| compound | system | method | remark | result |
|---|---|---|---|---|
| NH adsorbed on OH-terminated amorphous SiO2 (4.1 OH nm⁻²) | molecular adsorption, coverage 0.69 nm⁻² | HSE06-D3//r2SCAN+rVV10 | the same calculation in r2SCAN+rVV10 missed its lab check; one small patch, and a learned potential made the glass; the surface is metastable, as it has a lower form; at best metastable, as a reacted form is lower in r2SCAN+rVV10 | E_ads (negative for stable adsorption) -0.35 eV |
| amorphous InGaZnO4 of low density (4.75 g/cm³) | O atom (bonded to 2 In and 1 Zn; 3.41 Å from the defect) at an O vacancy (charge +2; the missing O was bonded to 2 In and 1 Ga; nearest metals In at 2.2 Å, Ga at 2.3 Å, Zn at 2.8 Å and In at 3.3 Å) | r2SCAN meta-GGA | such values missed their lab check; a learned potential made the glass; includes a lasting rearrangement of the glass | ¹⁷O NMR quadrupolar coupling parameter C_Q 4.39 MHz; EFG asymmetry parameter η 0.86 |